At the r2SCAN meta-GGA level, Al1 Mo3 Si5 (#5) shows a √⟨v_F²⟩ of 3.83 10⁵ m/s.
According to r2SCAN meta-GGA, Ba2 Bi1 Nb1 O6 (#148) (remark: without LO-TO splitting) has an ω_max(Γ) of 753 cm^-1.
At the r2SCAN meta-GGA level, Ge2 Y1 (#63) shows a theoretical density of 6.03 g cm⁻³, an energy relative to the most stable decomposition products of 33 meV per atom, a cohesive energy E_c of 4.61 eV/atom and a density of states at the Fermi level of 0.43 per eV per atom.
At the DFT (PBE) level, Fe3Pd2Zn (P-3m1) shows a theoretical density of 9.13 g cm⁻³, an energy relative to the most stable decomposition products of 150 meV per atom, a cohesive energy E_c of 3.95 eV/atom and a density of states at the Fermi level of 0.84 per eV per atom.